Calculated properties

When the reaction Si3H8* → SiH3SiH2* + SiH3* on Si-terminated tetragonal MoSi2(112) is calculated with r²SCAN+rVV10//rev-vdW-DF2 (remark: not checked against measurements), the energy of reaction with all species adsorbed separately is -1.47 eV.

We ran HSE06 on substitutional defect (NH)_Se in an unsupported 2H-WSe$_2$ monolayer (remark: such sites, shapes and spins missed their lab check) and found that its total spin magnetisation (q = 0) is 0.0 μ_B.

We ran r²SCAN on S impurity at the coincidence interface of (111)-oriented Cu and (0001)-oriented Ti (one impurity atom per 0.66 nm², near-coincidence match of 4:3 surface cells, in-plane rotation 30°, misfit accommodated by straining the titanium -0.6% and -0.6%) (remark: not checked against measurements; an idealized interface, with no sites tried inside the Ti) and found that its segregation energy at the most stable site, relative to a substitutional site in bulk Cu (negative = favorable segregation) is -1.26 eV.

We ran r²SCAN on HSE06 geometries on the complex formed by F incorporated on the O sublattice and F incorporated on the O sublattice in monoclinic hafnia (No. 14) (charge -1, spin 1/2, on the O site with 3 Hf at a mean 2.08 Å and the O site with 3 Hf at a mean 2.08 Å, about C1 symmetry, nucleus: Hf with 6 O at 2.03 to 2.39 Å and 1 F at 2.33 Å, 3.56 Å from the atom with the most spin) and found that its Voronoi spin population of the atom is -0.002 electrons.

We ran r²SCAN on interstitial H in Ta2C (P-3m1) (most stable site, H next to 4 Ta) (remark: rough, from a coarse k-mesh) and found that its V$_{rel}$ is 2.0 Å^3.

When an O atom (in C3H9GeO3; bonded to C and Ge) of reacted Ge(OMe)4 (split into C3H9GeO3 (on Cu) and CH3O (on Cu)) on bare Cu(111) (coverage 1.14 per nm²) is calculated with r²SCAN ΔSCF on r²SCAN+rVV10 geometries (remark: its lab check passed, but had no case like this; other products may be lower), the binding energy of the O 1s photoemission line (zero at the Fermi level, calibrated using one measured line) is 531.46 eV.

We ran PBEsol on rutile-type TiO$_2$ ((101) film at +1% biaxial strain, space group P1, the ideal rutile cell's axes, single domain at 0 K and fixed strain) (remark: the same calculation in r2SCAN+rVV10 missed its lab check; its symmetry isn't settled; r2SCAN+rVV10 missed a lab check of how strain shifts anatase's soft mode; undoped rutile TiO2 comes out much too soft) and found that its polarisation response to a 1 MV/cm field normal to the film, in the more polarisable sense is 35.70 μC/cm2 and its out-of-plane energy storage density at 1 MV/cm (softer polarity) is 11.91 J/cm³.

When a near-interface Si dangling bond with three C back-bonds at SiO$_2$/4H-SiC(1-100) (0.3 Å into the 4H-SiC from interface 2, total charge 0, reaction: Si• + H2 → Si-H + H) is calculated with HISS + transition-state theory with a kT/h prefactor (remark: one path at one site in one model; the same calculation in HSE06 missed its lab check), the log10 of the ZPE-corrected forward rate constant in s⁻¹ at 125 °C is 5.1 and the log10 of the ZPE-corrected forward rate constant in s⁻¹ at 400 °C is 8.5.